Simulation summary

Ba2NiPt6P [R-3m] / r²SCAN / plasma frequency: 2.52 eV / square root of the mean-square Fermi velocity: 3.43 ×10⁵ m/s / resistivity–mean free path product (ρλ): 28.7 ×10⁻¹⁶ Ω m² / smallest intraband plasma frequency: 1.65 eV / maximum plasma energy ħω_p: 2.86 eV / best-axis ρλ: 23.0 ×10⁻¹⁶ Ω m²
LaNi2 [P6/mmm] / r²SCAN / plasma frequency: 3.00 eV / square root of the mean-square Fermi velocity: 4.04 ×10⁵ m/s / resistivity–mean free path product (ρλ): 23.9 ×10⁻¹⁶ Ω m² / smallest intraband plasma frequency: 2.99 eV / maximum plasma energy ħω_p: 3.00 eV / best-axis ρλ: 22.9 ×10⁻¹⁶ Ω m²
La2Zn17 [R-3m] / r²SCAN / plasma frequency: 4.02 eV / square root of the mean-square Fermi velocity: 6.98 ×10⁵ m/s / resistivity–mean free path product (ρλ): 22.1 ×10⁻¹⁶ Ω m² / smallest intraband plasma frequency: 3.97 eV / maximum plasma energy ħω_p: 4.11 eV / best-axis ρλ: 21.7 ×10⁻¹⁶ Ω m²
Mg3Rh2Pt [P4/mmm] / r²SCAN / plasma frequency: 5.98 eV / square root of the mean-square Fermi velocity: 7.36 ×10⁵ m/s / resistivity–mean free path product (ρλ): 10.5 ×10⁻¹⁶ Ω m² / smallest intraband plasma frequency: 5.52 eV / maximum plasma energy ħω_p: 6.20 eV / best-axis ρλ: 9.63 ×10⁻¹⁶ Ω m²
Cu6Zn5Ga [Cmmm] / r²SCAN / plasma frequency: 8.79 eV / square root of the mean-square Fermi velocity: 13.1 ×10⁵ m/s / resistivity–mean free path product (ρλ): 8.45 ×10⁻¹⁶ Ω m² / smallest intraband plasma frequency: 8.63 eV / maximum plasma energy ħω_p: 9.08 eV / best-axis ρλ: 7.86 ×10⁻¹⁶ Ω m²
Ba2Sr2In2N [I41/amd] / r²SCAN / plasma frequency: 1.85 eV / square root of the mean-square Fermi velocity: 2.54 ×10⁵ m/s / resistivity–mean free path product (ρλ): 42.2 ×10⁻¹⁶ Ω m² / smallest intraband plasma frequency: 0.66 eV / maximum plasma energy ħω_p: 2.22 eV / best-axis ρλ: 29.9 ×10⁻¹⁶ Ω m²
NiCu2Zn5 [I4/mmm] / r²SCAN / plasma frequency: 7.89 eV / square root of the mean-square Fermi velocity: 10.1 ×10⁵ m/s / resistivity–mean free path product (ρλ): 8.19 ×10⁻¹⁶ Ω m² / smallest intraband plasma frequency: 7.53 eV / maximum plasma energy ħω_p: 8.07 eV / best-axis ρλ: 8.03 ×10⁻¹⁶ Ω m²
FeNi2Au [Pmmm] / r²SCAN / plasma frequency: 6.05 eV / square root of the mean-square Fermi velocity: 6.22 ×10⁵ m/s / resistivity–mean free path product (ρλ): 10.3 ×10⁻¹⁶ Ω m² / smallest intraband plasma frequency: 5.75 eV / maximum plasma energy ħω_p: 6.27 eV / best-axis ρλ: 7.91 ×10⁻¹⁶ Ω m²